| Compound | System | Theory | Remark | Result |
|---|---|---|---|---|
| isolated HfO₂(011) slab of 5 cation layers cleaved from the bulk polar orthorhombic Pmn21 phase | indexed on a 3.4 × 5.1 × 3.8 Å cell, with 1 × (OH⁻ added on the positive face and H⁺ added on the negative face) per 43 Å² cell, faces named by its polarization as cut | r2SCAN on r2SCAN+rVV10 geometries | not checked against measurements; the film left that phase as it relaxed, and what it became depends on the search; rough, as the bare film leaves this phase | formation energy per pair of surface charges from the clean film and H₂O (negative when energetically favoured) 0.018 eV |
| free-standing Hf₀.₅Zr₀.₅O₂ slab (parent phase: polar orthorhombic Pca21, orientation: (101), cation layers: 8) | spontaneous polarization along c, Hf/Zr/Hf/Zr plane sequence, top and bottom surfaces each with 1 HF added per 37 Å² | r2SCAN on r2SCAN+rVV10 geometries | not checked against measurements; includes the effect of the field from its faces' net charge; the bare film is only metastable; it may have no barrier to the lower form; only metastable | adsorption energy per HF relative to the bare film (negative if favorable) -2.914 eV |
| free-standing ZrO₂ slab (parent phase: polar orthorhombic Pca21, orientation: (101), cation layers: 12) | c as polar axis, F⁻ bound to the positive polar surface and F on O sites of the negative one, areal density 1 per 37 Å² each | r2SCAN on r2SCAN+rVV10 geometries | not checked against measurements; rough, as the bare film leaves this phase | ΔE per added surface charge pair vs. the bare slab (HF consumed, H₂O released, ΔE < 0 is favorable) -3.196 eV |